Simulation summary

| Compound | Case | Method | Remark | Result |
|---|---|---|---|---|
| hydroxylated (0001) surface of α-quartz SiO2 with 9.7 geminal silanol groups nm⁻² | etch step (*O)SiF3 + HF(g) + iPrOH(g) → *OH + CH3(CH(CH3)(OH))(g) + SiF4(g) (HF breaking the last Si-O back bond, with iPrOH as the proton's relay; once the site has reacted with 1 HF), in-plane supercell area: 1.44 nm2 | r2SCAN+rVV10 | this method missed its lab check on barriers | intrinsic barrier from the adsorbed state 1.07 eV; TS energy relative to separated reactants -0.43 eV; activation energy of the reverse reaction, measured from the adsorbed products 0.49 eV; overall barrier including desorption (largest rise from any state to a later one) 1.28 eV |
| Si(110) with a single hydrogen atom chemisorbed on each first-layer silicon atom | etch step (*Si)(*SiH)2Si• + NF3(g) → (*Si)(*SiH)2SiF + NF2(g) (the dangling bond taking F from NF3), lateral cell size: 1.25 nm² | HSE06-D3(BJ)//r2SCAN+rVV10 with a CCSD(T) cluster correction | this method missed its lab check on barriers; semilocal DFT tends to lower or remove radicals' barriers | ΔE‡ relative to the adsorbed reactants 0.31 eV; barrier height relative to the separated reactants 0.22 eV; activation energy of the reverse reaction starting from the adsorbed products 3.64 eV; overall energy barrier (largest increase from any state to a subsequent one, including desorption) 0.31 eV |